We ran LAK on r²SCAN geometries on a Ga atom (bonded to 4 O; 3.93 Å from the defect) at an O vacancy (charge 0; the missing O was bonded to 2 In and 1 Zn; nearest metals Zn at 1.7 Å, In at 1.9 Å, In at 2.4 Å, Zn at 2.9 Å and Zn at 3.1 Å) in a-InGaZnO$_{4}$ obtained at a quenching rate of 270 K ps⁻¹ (remark: such values missed their lab check; a learned potential made the glass) and found that its NQCC C_Q for Ga-71 is 13.8 MHz.